Calculated properties

Formula, Theory, Remark, Reaction energy (each species adsorbed separately) [eV]
"Ti(CH₃)Cl₂(a) → TiCl₂(a) + CH₃(a), Ti₅Si₃(0001), Si/Ti termination", rev-vdW-DF2, this method puts whole depositions too far uphill; the program warned about an electronic state, -0.63